Calculated properties

hydroxylated anatase TiO2(001) carrying 4.7 singly coordinated OH per nm², etch step *Ti + *OH + HI(g) → *Ti-I + H2O(g) (HI turning OH into H2O), A = 1.28 nm² per surface cell; rev-vdW-DF2//r²SCAN+rVV10 (remark: not checked against measurements; a barrierless path may exist; a better way to the gas may need less; a higher saddle may lie on the way; the saddle covers only a later part of the step; the saddle may be that of another motion); overall barrier (largest rise from any state to a later one, desorption included): 1.61 eV
F migration toward the Co/Si-terminated (110) face of CoSi2 from just beneath it, adsorbed fluorine at 9.9 atoms per nm² (8 per cell), only the most loosely bound atom below the surface, moving from its most favorable site between 2.15 and 4.3 Å deep to the most favorable one at most 2.15 Å deep; RPBE on rescaled rev-vdW-DF2 geometries (remark: not checked against measurements; the shallow and deep sites lie at nearly one depth; the layer reconstructs the surface, and other reconstructions may be lower; a host atom moved far off its site); overall barrier (without zero-point energy): 0.65 eV
outward N diffusion at the mixed Mo/Si-terminated (110) surface of tetragonal MoSi2, adsorbed nitrogen at 9.3 atoms per nm² (5 per cell), only the most loosely bound atom below the surface, moving from its most favorable site between 2.15 and 4.3 Å deep to the most favorable one at most 2.15 Å deep; RPBE on rescaled rev-vdW-DF2 geometries (remark: not checked against measurements; the layer reconstructs the surface, and other reconstructions may be lower); overall barrier (without zero-point energy): 0.82 eV
α-cristobalite SiO2(101) surface with 4.9 single silanol groups/nm², reaction O-H* + NbF5 → O-NbF4* + HF (first ligand exchange), lateral cell size 1.63 nm²; rev-vdW-DF2//r²SCAN+rVV10 (remark: r2SCAN+rVV10 missed its lab check on barriers; the path ends above the lowest product, and the step's own rise may be far lower); overall barrier (largest rise from any state to a later one, desorption included): 1.08 eV
β-phase Ga2O3(010) surface after hydroxylation, with areal densities of 5.8 nm⁻² for terminal OH and 5.8 nm⁻² for bridging OH, reaction O-H* + Ta(NMe2)5 → O-Ta(NMe2)4* + HNMe2 (first ligand exchange), lateral cell area of 1.37 nm²; r²SCAN+rVV10 (remark: this method missed its lab check on barriers; other bonds change too; the path ends above the lowest product, and the step's own rise may be far lower); overall barrier (largest rise from any state to a later one, desorption included): 0.53 eV
H-covered Ge(001)-2×1, reaction Cl(g) + H* → HCl(g) (abstraction by a radical) at a surface Ge atom, 2.56 nm² cell; rev-vdW-DF2//r²SCAN+rVV10 (remark: r2SCAN+rVV10 missed its lab check on barriers; no saddle was found; the barrier from the intact adsorbed state is unknown; the path is probably at a poor site); overall barrier (largest rise from any state to a later one, desorption included): 0.21 eV
hydroxylated monoclinic ZrO2(-111), with 4.5 bridging OH per nm², reaction O-H* + Zr(OtBu)4 → O-Zr(OtBu)3* + tBuOH (first ligand exchange), lateral cell size 1.33 nm²; RPBE//r²SCAN+rVV10 (remark: r2SCAN+rVV10 missed its lab check on barriers; the path ends above the lowest product, and the step's own rise may be far lower); overall barrier (largest rise from any state to a later one, desorption included): 2.43 eV
B migration toward the Si/Ti-terminated (0001) face of Ti5Si3 from just beneath it, 2.1 B atoms/nm², from the lowest-energy site at a depth of 2.15–4.3 Å to the lowest-energy site within 2.15 Å below the surface; r²SCAN+rVV10 on rescaled rev-vdW-DF2 geometries (remark: not checked against measurements; the slab may have a lower magnetic state); overall barrier (without zero-point energy): 3.31 eV
amorphous-state AlOF, ligand transfer F* + SiBr4 → Br* + SiFBr3, which hands Br to a top Al atom (originally bonded to 4 F and 2 O), A = 1.39 nm² per surface cell; r²SCAN+rVV10 (remark: this method missed its lab check on barriers; a lower path may exist; includes a rearrangement after desorption; one site of one small amorphous model; the barrier may be largely the molecule's release from another site; the starting site has a lower form); overall barrier (largest rise from any state to a later one, desorption included): 1.34 eV
bare InP(110), etch step *In + *PH2 + HF(g) → *In-F + PH3(g) (HF turning PH2 into PH3; once the site has reacted with 2 HF), 1.47 nm² cell; r²SCAN+rVV10 (remark: not checked against measurements; a better way to the gas may need less; a higher saddle may lie on the way; the saddle covers only a later part of the step); overall barrier (largest rise from any state to a later one, desorption included): 1.24 eV
F diffusion into the Si-terminated ZrSi2(021) surface, axes c < a < b, 1.6 F atoms/nm², from its most stable site up to 2.58 Å deep to that 2.58 to 5.16 Å deep; rev-vdW-DF2 (remark: not checked against measurements; the saddle leads to a state with a displaced host atom); overall barrier (without zero-point energy): 0.82 eV; zero-point correction to the barrier: -0.01 eV; rate prefactor (300 °C): 4.5e+12 s⁻¹
inward migration of O at Si-terminated C49-TiSi2(021), axes a < c < b, 1.2 O atoms/nm², from its most stable site up to 2.37 Å deep to that 2.37 to 4.73 Å deep; RPBE on rescaled rev-vdW-DF2 geometries (remark: not checked against measurements; the real surface would probably be partly covered by its own adatoms; metastable, as a structure with a displaced host atom lies lower); overall barrier (without zero-point energy): 1.00 eV